Simulation summary

| Crystal | Symmetry | System | Method | Highest long-lived on-site d-electron moment in the paramagnetic (PM) phase [μB] | Largest unscreened (instantaneous) d-shell local moment [μB] |
|---|---|---|---|---|---|
| Mn3Pt2PdNi2 | Pmmm | - | PBEsol+DMFT | 3.744 | 3.873 |
| CaCu2O3 | Pmmn | biaxially strained by -0.5% in the (001) plane | PBEsol+DMFT | 0.819 | 0.929 |
| Mn3Ge | P63/mmc | +1.6% axial strain in the [1-100] direction | PBEsol+DMFT | 1.615 | 2.463 |
| Fe13Ge3 | Pm-3m | biaxially strained by +0.75% in the (001) plane | PBEsol+DMFT | 2.310 | 2.573 |